Formula & Space group & Theory & Remark & Result \\
\hline
AuKRbAs & Ama2 & LDA & doubtful & harmonic mean of the directional hole effective masses 1.555 m_e \\
CoTeBr & C2/m & r2SCAN+rVV10 & doubtful & harmonic mean of the directional hole effective masses 1.901 m_e \\
ScRb₂SbTe₄ & P2/m & LDA & doubtful & harmonic mean of the directional hole effective masses 0.428 m_e \\
Pb₂MgS₂Se & P3m1 & WC & - & harmonic mean of the directional hole effective masses 0.211 m_e \\
InGeS3 & C2/m & r2SCAN+D3(BJ)-ATM & - & harmonic mean of the directional hole effective masses 0.861 m_e \\
ordered Cs₀.₅Rb₀.₅CdP & P3̄m1 & GGA-PBEsol & - & harmonic mean of the directional hole effective masses 0.078 m_e; isotropic shear modulus μ (Hill approximation) 20.42 GPa; Young's modulus E in the Hill approximation 50.57 GPa; second-order elastic constant C11 87.75 GPa; second-order elastic constant C12 32.43 GPa \\
Ca₃Ba₃As₄P₂ & R32 & r²SCAN & - & harmonic mean of the directional hole effective masses 0.709 m_e; isotropic shear modulus μ (Hill approximation) 26.30 GPa; Young's modulus E in the Hill approximation 65.71 GPa; ΔE_mix vs. P6̄m2 BaCaAs₂ and P6̄m2 BaCaP₂ 7.728 meV atom⁻¹; Hill-averaged Poisson ratio 0.249; longitudinal wave velocity of the polycrystalline aggregate 4.425 km/s \\
BaGeAs₂ & I4̄2d & GAM & doubtful: the gap is so narrow that the bands may be inverted & harmonic mean of the directional hole effective masses 0.243 m_e \\
WLuN₃ & C2/c & GGA-PBEsol & - & harmonic mean of the directional hole effective masses 0.846 m_e \\
SnW₂S₅Te & Cm & r²SCAN & - & harmonic mean of the directional hole effective masses 0.530 m_e \\
ordered Hg₀.₂₅Mg₀.₇₅Te & Cm & HLE16 & - & harmonic mean of the directional hole effective masses 0.378 m_e \\
In₂ZnSe₂S₂ & Cmm2 & HSE & - & harmonic mean of the directional hole effective masses 0.412 m_e; ΔE_mix vs. P4̄2m ZnIn₂Se₄ and P4̄2m ZnIn₂S₄ 3.682 meV atom⁻¹ \\